With r²SCAN+rVV10, we obtain for C24H19NO5S [P1, triclinic] a bulk modulus K of 13 GPa.
With r2SCAN meta-GGA, we obtain for Y2Al3Si [Pmm2, orthorhombic] a bulk modulus K of 74 GPa.
With r²SCAN+U, we obtain for Zn2NiV3O8 [C2, monoclinic] a bulk modulus K of 185 GPa.
Calculations on cesium peroxodisulfate [P21/c, monoclinic] with r2SCAN meta-GGA yield a bulk modulus K of 17 GPa.
With r2SCAN meta-GGA, we obtain for La2Ag [P4/mmm] a bulk modulus K of 36 GPa.
Calculations on V4Mn3Co [Pmmm, orthorhombic] with r2SCAN meta-GGA yield a bulk modulus K of 95 GPa.
Calculations on MgAl2 [I41/amd, tetragonal] with r2SCAN meta-GGA yield a bulk modulus K of 68 GPa.
Calculations on La2Sc2Si2N [I4/mmm, tetragonal] with r2SCAN meta-GGA yield a bulk modulus K of 84 GPa.
With r²SCAN+rVV10, we obtain for CsSbCl4 [C2/m, monoclinic] a bulk modulus K of 17 GPa.
Calculations on YCo3Sn2 [P6/mmm, hexagonal] with r2SCAN meta-GGA yield a bulk modulus K of 113 GPa.
Calculations on Cd2SnAs4 [Pnma] with r²SCAN+rVV10 yield a bulk modulus K of 49 GPa.
Calculations on Nb2CrB2 [P4/mbm, tetragonal] with r2SCAN meta-GGA yield a bulk modulus K of 268 GPa.